Calculated properties

| crystal | space group | system | theory | result |
|---|---|---|---|---|
| Sc-Ag-Cu-Al compound Sc4Ag2CuAl | R-3m, #166 | neutral silver-on-scandium antisite (8-fold site), 32 atoms/cell | WC | average DOS within approximately ±0.4 eV of the Fermi level 0.868 states/eV per atom |
| Mo-Co-Pt compound MoCoPt14 | P4/mmm, #123 | neutral cobalt-on-platinum antisite (site 2 of 5), 32 atoms/cell | PBEsol | average DOS within approximately ±0.4 eV of the Fermi level 1.260 states/eV per atom; spin polarisation of the electronic states near the Fermi level -17.22 %; total magnetization of the cell 9.366 Bohr magnetons; maximum atom-resolved spin moment 2.088 Bohr magnetons |
| ordered Hf0.5Zr1.5Pd | P4mm, #99 | - | r2SCAN | average DOS within approximately ±0.4 eV of the Fermi level 0.670 states/eV per atom; Voigt–Reuss–Hill shear modulus 53.47 GPa; isotropic Young's modulus in the Voigt–Reuss–Hill (VRH) scheme 141.4 GPa; elastic tensor component C11 220.4 GPa; elastic tensor component C12 84.69 GPa; elastic tensor component C13 109.3 GPa |
| full-Heusler Co2MnGa | - | bismuth dopant on a manganese site, site fraction 1/8 | r2SCAN+rVV10 | average DOS within approximately ±0.4 eV of the Fermi level 0.704 states/eV per atom; spin polarisation of the electronic states near the Fermi level 5.98 %; total magnetization of the cell 33.94 Bohr magnetons; maximum atom-resolved spin moment 3.163 Bohr magnetons |
| Ca5Sn3H | Fmmm | neutral Ca vacancy (4-fold site), 36-atom cell | TASK | average DOS within approximately ±0.4 eV of the Fermi level 0.444 states/eV per atom |
| WP2 | Cmc21 | Cd substituting for W, 1 in 12 | r2SCAN | average DOS within approximately ±0.4 eV of the Fermi level 0.212 states/eV per atom |
| Mg-Hf-Bi compound MgHfBi | I4/mmm, #139 | - | AM05 | average DOS within approximately ±0.4 eV of the Fermi level 0.457 states/eV per atom |
| La3ZrSb5 (lanthanum zirconium antimonide) | P6_3/mcm, #193 | - | PBEsol | average DOS within approximately ±0.4 eV of the Fermi level 0.332 states/eV per atom |
| rock-salt HfC | - | gallium dopant on a hafnium site, site fraction 1/16 | LDA | average DOS within approximately ±0.4 eV of the Fermi level 0.216 states/eV per atom |
| MgNi6As2P2 | Amm2, #38 | - | PBEsol | average DOS within approximately ±0.4 eV of the Fermi level 0.550 states/eV per atom; excess enthalpy over a mechanical mixture of P-6m2 MgNi6As4 and P-6m2 MgNi6P4 -8.917 meV atom⁻¹ |
| YAg | Pm-3m | neutral Y vacancy, 32-atom cell | PBEsol | average DOS within approximately ±0.4 eV of the Fermi level 0.786 states/eV per atom |
| ordered In0.6Al0.4P | C2/m, #12 | cadmium dopant on an aluminum site, site fraction 1/6 | HSE06 | average DOS within approximately ±0.4 eV of the Fermi level 0.374 states/eV per atom |
| Ba-Zn-Al-Ga compound BaZn2Al2Ga3 | Cm, #8 | - | HSE06 | average DOS within approximately ±0.4 eV of the Fermi level 0.220 states/eV per atom |
| NiAs-type AlP(11-20) | P6_3/mmc, #194 | 8.9 Å slab | LDA | average DOS within approximately ±0.4 eV of the Fermi level 0.222 states/eV per atom |
| Y-Pd-Cu compound Y3PdCu2 | P4/mmm, #123 | neutral yttrium vacancy (next to 4 Cu and 4 Pd), 24 atoms/cell | AM05 | average DOS within approximately ±0.4 eV of the Fermi level 0.754 states/eV per atom |
| Rh-Cu-Zn-Ga compound Rh4CuZnGa2 | P4/mmm, #123 | indium dopant on a gallium site (site 2 of 2), site fraction 1/8 | HSE06 | average DOS within approximately ±0.4 eV of the Fermi level 0.355 states/eV per atom |